Simulation summary

InGaZnO4 (indium gallium zinc oxide) (P2/m), F interstitial defect adjacent to F substituting for O, Ga and Zn ordered in rows, charge +2, spin 1, on the O site with 2 Ga and 2 Zn at a mean 1.99 Å, about C1 symmetry, nucleus: O with 1 Ga at 1.94 Å and 2 Zn at 2.05 Å, with the most spin by HSE06 hybrid DFT (remark: the defect's images may have set the spin's place) → isotropic ¹⁷O HFCC -26.6 MHz, axial component of the ¹⁷O hyperfine tensor, (A∥ − A_iso)/2 -59.1 MHz, electric quadrupole interaction constant eQV_zz/h of O-17 -11.7 MHz, EFG asymmetry parameter η 0.26, local spin population from Voronoi analysis 0.765 electrons, Ns↑ − Ns↓ in the atom's PAW sphere 0.012 electrons
a-SiO2 terminated by OH at an areal density of 4.1 nm⁻², band of the Si-O stretch of O bonded to Hf and Si (the lower in wavenumber of 2 such; one mode per cell) at the reacting site after the step O-H* + O-Hf(C5H5)(NMe2)2* → (O)2Hf(C5H5)(NMe2)* + HNMe2 (earlier: HfCp(NMe2)3 binds at O-H and loses NMe2 as HNMe2), A_cell = 1.5 nm² by DFT (PBEsol) (remark: not checked against measurements; one small patch, and a learned potential made the glass; the product may have lower forms; rough, from few k-points) → in-plane infrared intensity Ix + Iy per cell 350 km/mol
surface reaction CH3NC(CH3)NC* + O* ⟶ CH2NC(CH3)NC* + OH* on the Ru(10-15) slab by r2SCAN+rVV10//rev-vdW-DF2 (remark: not checked against measurements) → ΔEr (each adsorbed species calculated separately) -0.05 eV